Simulation summary

Task: estimate the r2SCAN+rVV10 result for Nb2SnTe4 (P2_1/c).
Answer: mean Sn Bader volume 21.6 Å³, mean Nb Bader volume 15.4 Å³ and mean Te Bader volume 36.0 Å³